Calculations on TiTc(110) [Pm-3m] on a MgO(100) [Fm-3m] substrate with r²SCAN+rVV10 yield a d_min (film–substrate) of 2.20 Å and an interfacial dipole of 2.12 eV. With r²SCAN+rVV10, we obtain for YNi2(100) [Fd-3m] on a CaCN2(01-12) [R-3m] substrate a d_min (film–substrate) of 2.04 Å and an interfacial dipole of 1.56 eV. Calculations on P63/m Si3N4(0001) on Fm-3m CeO2(111) with r²SCAN+rVV10 with HSE06 band edges yield a VBM of Si3N4 relative to CeO2 of 1.92 eV and a CBM of Si3N4 relative to CeO2 of 4.23 eV. With r²SCAN+rVV10, we obtain for La2Si2O7(011) [P2_1/c] on a SiC(110) [F-43m] substrate a work of separation W_sep of 1.13 J/m², a d_min (film–substrate) of 1.64 Å and an interfacial dipole of -2.91 eV.